First-principles data

crystal  system  functional  remark  reaction energy of the conversion [eV]
uncovered monoclinic HfO<sub>2</sub> (-111)  reaction Hf* + SiCl4(g) → [1 Si in Hf's place]* + HfCl4(g) at a top Hf atom (originally bonded to 6 O), surface unit cell of 1.31 nm²  HSE06-D3(BJ)//r²SCAN+rVV10  not checked against measurements  1.22
pristine CuO(111) surface  reaction Cu* + SiCl4(g) → [1 Si in Cu's place, with 2 Cl adsorbed]* + CuCl2(g) at a top Cu atom (originally bonded to 3 O), surface unit cell of 1.39 nm²  rev-vdW-DF2//r²SCAN+rVV10  not checked against measurements; another spin state is close in energy; electrons also move or pair; its electronic state is in doubt; r2SCAN+rVV10 distorts this crystal's cell  -1.66
bare MgO(100)  reaction Mg* + In(CH3)3(g) → [1 In in Mg's place, with 1 CH3 adsorbed]* + Mg(CH3)2(g) at a top Mg atom (originally bonded to 5 O), 1.41 nm² cell  ωB97M-V//r²SCAN+rVV10  not checked against measurements  2.21
uncovered monoclinic ZrO<sub>2</sub> (-111)  reaction Zr* + HfCl4(g) → [1 Hf in Zr's place]* + ZrCl4(g) at a top Zr atom (originally bonded to 6 O), surface unit cell of 1.33 nm²  rev-vdW-DF2//r²SCAN+rVV10  not checked against measurements  0.01
pristine Cr<sub>2</sub>O<sub>3</sub>(01-12) surface  reaction Cr* + WF6(g) → [1 W in Cr's place, with 3 F adsorbed]* + CrF3(g) at a top Cr atom (originally bonded to 5 O), surface unit cell of 1.32 nm²  RPBE//r²SCAN+rVV10  not checked against measurements  0.32
bare anatase TiO2(101)  reaction Ti* + MoF6(g) → [1 Mo in Ti's place, with 2 F adsorbed]* + TiF4(g) at a top Ti atom (originally bonded to 5 O), 1.55 nm² cell  ωB97M-V//r²SCAN+rVV10  not checked against measurements  -2.34
ZnO(10-10) (wurtzite, P6_3mc, bare surface)  reaction Zn* + HfCl4(g) → [1 Hf in Zn's place, with 2 Cl adsorbed]* + ZnCl2(g) at a top Zn atom (originally bonded to 3 O), surface unit cell of 1.34 nm²  rev-vdW-DF2//r²SCAN+rVV10  not checked against measurements  -2.62
clean In<sub>2</sub>O<sub>3</sub>(111) surface of the bixbyite phase  reaction In* + TiF4(g) → [1 Ti in In's place, with 1 F adsorbed]* + InF3(g) at a top In atom (originally bonded to 5 O), surface unit cell of 1.78 nm²  RPBE//r²SCAN+rVV10  not checked against measurements  1.42
bare NiO(100)  reaction Ni* + Al(CH3)3(g) → [1 Al in Ni's place, with 1 CH3 adsorbed]* + Ni(CH3)2(g) at a top Ni atom (originally bonded to 5 O), 1.38 nm² cell  HSE06-D3(BJ)//r²SCAN+rVV10  not checked against measurements; another spin state is close in energy  -0.24
clean β-Ga<sub>2</sub>O<sub>3</sub>(010) surface  reaction Ga* + BCl3(g) → [1 B in Ga's place]* + GaCl3(g) at a top Ga atom (originally bonded to 3 O), surface unit cell of 1.37 nm²  r²SCAN+rVV10  not checked against measurements; the surface is metastable, as it has a lower form  -2.28
pristine CaO(100) surface  reaction Ca* + BCl3(g) → [1 B in Ca's place, with 1 Cl adsorbed]* + CaCl2(g) at a top Ca atom (originally bonded to 5 O), surface unit cell of 1.37 nm²  ωB97M-V//r²SCAN+rVV10  not checked against measurements  -1.29
pristine CoO(100) surface  reaction Co* + BBr3(g) → [1 B in Co's place, with 1 Br adsorbed]* + CoBr2(g) at a top Co atom (originally bonded to 5 O), surface unit cell of 1.42 nm²  r²SCAN+rVV10  not checked against measurements  -1.47
bare Cu2O(111)  reaction Cu* + Al(CH3)3(g) → [1 Al in Cu's place, with 2 CH3 adsorbed]* + Cu(CH3)(g) at a top Cu atom (originally bonded to 1 O), 1.24 nm² cell  HSE06-D3(BJ)//r²SCAN+rVV10  not checked against measurements  -1.90
clean (0001)-oriented α-Al<sub>2</sub>O<sub>3</sub> slab  reaction Al* + SiCl4(g) → [1 Si in Al's place, with 1 Cl adsorbed]* + AlCl3(g) at a top Al atom (originally bonded to 3 O), surface unit cell of 1.37 nm²  rev-vdW-DF2//r²SCAN+rVV10  not checked against measurements  -1.70
a-SiO<sub>2</sub> with 1.4 free OH/nm²  reaction Si* + TiF4(g) → [1 Ti in Si's place]* + SiF4(g) at a top Si atom (originally bonded to 4 O), surface unit cell of 1.45 nm²  ωB97M-V//r²SCAN+rVV10  not checked against measurements; one patch of a glass that a learned potential made; the site is in a strained three-membered ring; the surface is metastable, as it has a lower form  -0.37
pristine hexagonal La<sub>2</sub>O<sub>3</sub>(0001)  reaction La* + TiCl4(g) → [1 Ti in La's place, with 1 Cl adsorbed]* + LaCl3(g) at a top La atom (originally bonded to 6 O), surface unit cell of 1.20 nm²  ωB97M-V//r²SCAN+rVV10  not checked against measurements  -0.73
pristine rutile SnO<sub>2</sub>(110)  reaction Sn* + ZrCl4(g) → [1 Zr in Sn's place]* + SnCl4(g) at a top Sn atom (originally bonded to 5 O), surface unit cell of 1.29 nm²  HSE06-D3(BJ)//r²SCAN+rVV10  not checked against measurements; sensitive to the slab's thickness  -1.08